{"compound": "N on C's site with added H near the interface of nitrided SiO2 on the polar faces of 4H-SiC", "system": "6.4 Å into the 4H-SiC from interface 1, the Si face, (0001), of 4H-SiC against nitrided SiO2", "method": "TASK", "remark": "one site in one model; a metastable level in HSE06; the passivant doesn't stay bonded at the defect; its depth differs with its charge; the same calculation in HSE06 missed its lab check", "defect level (+2/+1) above EV of 4H-SiC [eV]": 1.66}